First-principles data

formula & space group & functional & result \\
\hline
rhombohedral K$_2$AgInF$_6$ & R-3, No. 148 & DFT-r2SCAN & field gradient Vzz (K) 1.66 ×10²¹ V/m²; field gradient's asymmetry (K) 0.00; quadrupole coupling size (K) 2.41 MHz; highest NQR line (K) 1.21 MHz; field gradient Vzz (Ag) 3.93 ×10²¹ V/m²; field gradient's asymmetry (Ag) 0.00 \\
hexagonal Th$_7$Co$_3$ & P6$_3$mc, No. 186 & DFT-r2SCAN & reflectance (450 nm) 65 %; reflectance (550 nm) 67 %; reflectance (633 nm) 70 %; reflectance (650 nm) 71 % \\
C20H14Cl6Hg3N4 & P-1 & r2SCAN + spin-orbit coupling & valence spin splitting 0.00 meV; valence spin splitting coefficient α 0.00 eV Å; conduction spin splitting 0.00 meV; conduction spin splitting coefficient α 0.00 eV Å \\
hexagonal TaNbGaC & P6$_3$mc, No. 186 & DFT-r2SCAN & states at the Fermi level per eV per atom of its element (Ta 5d) 0.61; states at the Fermi level per eV per atom of its element (Nb 4d) 0.74; states at the Fermi level per eV per atom of its element (Ga 4s) 0.004; states at the Fermi level per eV per atom of its element (Ga 4p) 0.13; states at the Fermi level per eV per atom of its element (C 2p) 0.063 \\
rhombohedral Au$_3$Zn$_4$ & R-3m, No. 166 & DFT-r2SCAN & interband ε2 (0.5 eV) 68; interband ε2 (0.75 eV) 70; interband ε2 (1 eV) 49; interband ε2 (1.25 eV) 38; interband ε2 (1.5 eV) 24; interband ε2 (2 eV) 10 \\
tetragonal Sr$_2$Cu$_3$AuSb$_4$ & P-4m2, No. 115 & DFT-r2SCAN & unscreened plasma energy of free electrons 4.46 eV; least unscreened plasma energy over polarisations 2.55 eV; lowest plasmon 13.20 eV; sunlight absorbed by an opaque piece 48 %; daylight through a 10 nm film 29 %; width of hyperbolic range 0.37 eV \\
Cu6GaGe & P-6m2 & DFT-r2SCAN & wavelength (dip in reflectance) 420 nm; reflectance (dip in reflectance) 47 % \\
SnHgAg2Te4 & I-42m & DFT-HSE06 & computed band gap 0.27 eV \\
hexagonal HfTi$_3$Al$_3$ & P6$_3$/m, No. 176 & DFT-r2SCAN & unscreened plasma energy of free electrons 1.95 eV; least unscreened plasma energy over polarisations 1.67 eV; lowest plasmon 16.61 eV; sunlight absorbed by an opaque piece 43 %; daylight through a 10 nm film 20 %; width of hyperbolic range 0.00 eV \\
trigonal NaCaRuCl$_6$ & P-31c, No. 163 & r2SCAN+rVV10 & distance to the next valence band of its spin 0.00 eV \\
hexagonal SrNbGe$_3$ & P6$_3$/mmc, No. 194 & DFT-r2SCAN & mean interband ε2 from 800 to 2500 nm 24 \\
YCuAgSi2 & I-4m2 & DFT-r2SCAN & volume 17.0 Å³ per atom \\
tetragonal Pd$_3$Hg & I4/mmm, No. 139 & DFT-r2SCAN & volume 16.1 Å³ per atom \\
tetragonal LaSc$_2$Zn$_3$ & P4/mmm, No. 123 & DFT-r2SCAN & mean Bader charge (La) 1.02 e; mean Bader charge (Sc) 1.44 e; mean Bader charge (Zn) -1.30 e \\
cubic SrMg$_3$Rh & Pm-3m, No. 221 & DFT-r2SCAN & reflectance (450 nm) 49 %; reflectance (550 nm) 46 %; reflectance (633 nm) 41 %; reflectance (650 nm) 40 % \\
Fr5Pt3N3 & P-62m & r2SCAN+rVV10 & mean Bader charge (Fr) 0.74 e; mean Bader charge (Pt) -0.12 e; mean Bader charge (N) -1.11 e \\
monoclinic BaSrRhO$_3$ & C2/m, No. 12 & DFT-r2SCAN & electrons per atom (filled shells, Ba 5p) 5.9; band centre from the Fermi level (filled shells, Ba 5p) -12.17 eV; electrons per atom (filled shells, Rh 4d) 7.6; band centre from the Fermi level (filled shells, Rh 4d) -2.24 eV; electrons per atom (filled shells, O 2p) 5.1; band centre from the Fermi level (filled shells, O 2p) -3.34 eV \\
cubic YPd$_7$ & Fm-3m, No. 225 & DFT-r2SCAN & states at the Fermi level 0.90 per eV per atom \\
monoclinic HfTi$_5$N$_6$ & C2/m, No. 12 & DFT-r2SCAN & permittivity at 633 nm (ε1) -9.4; permittivity at 633 nm (ε2) 2.4 \\
rhombohedral BiMn$_4$Se$_8$ & R-3m, No. 166 & r2SCAN+rVV10 & nearest neighbours (Mn–Se) 2.52 Å; nearest neighbours (Bi–Se) 2.87 Å \\
triclinic Zn$_2$Co$_3$O$_8$ & P-1, No. 2 & r2SCAN+U shifted to the HSE06 gap & computed onset above band gap 0.02 eV; onset of direct absorption at 10 per μm 2.45 eV; direct absorption at 589 nm 0.00 per μm; efficiency of an ideal solar cell 0.5 μm thick by direct absorption 18.7 % \\
Ca5Mg3 & I4/mcm & DFT-r2SCAN & resistivity times mean free path along worst axis 17.3 ×10⁻¹⁶ Ω m² \\
NaZn2GaSe4 & I-42m & DFT-HSE06 & computed least direct gap 2.43 eV; computed band gap with spin-orbit coupling 2.34 eV \\
tetragonal MgIr$_2$O$_6$ & P4$_2$/mnm, No. 136 & DFT-HSE06 & electron mass in the lightest direction 1.0 m_e; electron density of states mass 4.0 m_e; effective density of conduction states at 300 K 2e+20 per cm³; hole mass 2.8 m_e; hole mass in the lightest direction 2.0 m_e; hole mass in the heaviest direction 13 m_e \\